DFT results

1. Al(EtCp)Cl2 adsorbed on Al-terminated RuAl(100): detailed balance with unit sticking on optB88-vdW//rev-vdW-DF2 (remark: the same calculation in rev-vdW-DF2 missed its lab check on binding energies) common logarithm of the desorption rate coefficient k_des in s⁻¹ at 200 °C -9.0, common logarithm of the desorption rate coefficient k_des in s⁻¹ at 300 °C -4.1, common logarithm of the desorption rate coefficient k_des in s⁻¹ at 400 °C -0.7
2. H2O on the (0001) surface of ruthenium: detailed balance with unit sticking on optB88-vdW//rev-vdW-DF2 (remark: the same calculation in rev-vdW-DF2 missed its lab check on binding energies) common logarithm of the desorption rate coefficient k_des in s⁻¹ at 200 °C 9.0, common logarithm of the desorption rate coefficient k_des in s⁻¹ at 300 °C 10.0, common logarithm of the desorption rate coefficient k_des in s⁻¹ at 400 °C 10.6
3. AlCl(ads) on RhAl(110) with Al/Rh termination: detailed balance with unit sticking on RPBE//rev-vdW-DF2 (remark: the same calculation in rev-vdW-DF2 missed its lab check on binding energies) common logarithm of the desorption rate coefficient k_des in s⁻¹ at 200 °C -11.8, common logarithm of the desorption rate coefficient k_des in s⁻¹ at 300 °C -7.0, common logarithm of the desorption rate coefficient k_des in s⁻¹ at 400 °C -3.7
4. H2/γ-TiAl(110) (Al-terminated): detailed balance with unit sticking on optB88-vdW//rev-vdW-DF2 (remark: the same calculation in rev-vdW-DF2 missed its lab check on binding energies) common logarithm of the desorption rate coefficient k_des in s⁻¹ at 200 °C 11.6, common logarithm of the desorption rate coefficient k_des in s⁻¹ at 300 °C 11.5, common logarithm of the desorption rate coefficient k_des in s⁻¹ at 400 °C 11.5